Crystal  Space group  Case  Method  Result
AgPtZr₄ (110) surface  P4/mmm, #123  t_film = 9.4 Å  r2SCAN meta-GGA  work function φ 3.72 eV
GaCaI₃ (110) surface  C2/m, #12  t_film = 19.4 Å  TASK  conduction band minimum below the vacuum level 1.84 eV
Ca3Pd4Sn2  C2/m  (010) surface, 4.5 Å film  vdW-DF2  work function φ 3.16 eV
copper (Cu)  Fm3̄m, #225  -  mBEEF  density of electronic states g(E) within roughly 0.4 eV on either side of the Fermi level 0.285 states/eV per atom
Pb2Cd2S3Se  R-3m  Te substituting for Se, 1 in 4  HSE06 hybrid DFT  energy of substitution 0.65 eV
LuY₃La₂O₉  P3m1, #156  neutral Y monovacancy (site 2 of 3), pure-element reservoirs, 45-atom supercell  DFT (PBEsol)  energy of formation 12.93 eV
SnRhSr  P4/nmm, #129  -  DFT (PBEsol)  formation energy -0.63 eV/atom
AlHf₄C₂Se  P6̄m2, #187  neutral Al monovacancy, pure-element reservoirs, 32-atom supercell  PET-MAD-S 1.6 (machine-learned potential)  energy of formation 2.68 eV